Simulation summary

DFT (r2SCAN) gives Zr₂MnFe₃ (No. 194) a magnetic moment of 1.2 μ_B/atom.
r²SCAN+rVV10 gives KAlS₂ (No. 82) a magnetic moment of 0.0 μ_B/atom.
DFT (PBE) predicts that NaN3 (R-3m) has a magnetic moment of 0.0 μ_B/atom.
DFT (r2SCAN) predicts that CaMnF₄ (No. 141) has a magnetic moment of 0.0 μ_B/atom.
r²SCAN+U predicts that Rb2Li3Mn3O8 (C222) has a magnetic moment of 0.0 μ_B/atom.
HSEsol gives Tl₂Cu₂SnS₄ (No. 21) a magnetic moment of 0.0 μ_B/atom.
DFT (r2SCAN) gives Y₂Sn₅ (No. 59) a magnetic moment of 0.0 μ_B/atom.
DFT (r2SCAN) predicts that MgMnPd₂Te₂ (No. 115) has a magnetic moment of 0.0 μ_B/atom.
r²SCAN+rVV10 gives LaCuMgSeS₂ (No. 63) a magnetic moment of 0.0 μ_B/atom.
DFT (r2SCAN) predicts that Na₄PdAuH₄ (No. 123) has a magnetic moment of 0.0 μ_B/atom.
DFT (r2SCAN) gives CsKO (No. 129) a magnetic moment of 0.0 μ_B/atom.
DFT (PBE) gives TiBeB (Pnma) a magnetic moment of 0.0 μ_B/atom.
DFT (r2SCAN) gives KY₅Ag₄O₁₀ (No. 164) a magnetic moment of 0.0 μ_B/atom.
DFT (r2SCAN) predicts that Ti4VAlTe2 (I4/mcm) has a magnetic moment of 0.0 μ_B/atom.
r²SCAN+rVV10 predicts that CsTl2F3 (I4/mmm) has a magnetic moment of 0.0 μ_B/atom.
DFT (r2SCAN) gives Gd₂CrO₆ (No. 121) a magnetic moment of 0.0 μ_B/atom.
r²SCANh predicts that BaCu₂O₂ (No. 141) has a magnetic moment of 0.0 μ_B/atom.
r²SCAN+rVV10 predicts that La2O3Te (Immm) has a magnetic moment of 0.0 μ_B/atom.
r²SCAN+U predicts that MnGeO₂(OH)₂ (No. 43) has a magnetic moment of 0.0 μ_B/atom.
DFT (PBE) gives SiONH (No. 46) a magnetic moment of 0.0 μ_B/atom.
DFT (r2SCAN) predicts that NaAg₂TaTe₄ (No. 111) has a magnetic moment of 0.0 μ_B/atom.
DFT (r2SCAN) gives RhBi2 (P21/c) a magnetic moment of 0.0 μ_B/atom.
DFT (r2SCAN) gives Y₃HgN (No. 221) a magnetic moment of 0.0 μ_B/atom.
r²SCAN+U gives HgFeO₂ (No. 14) a magnetic moment of 0.0 μ_B/atom.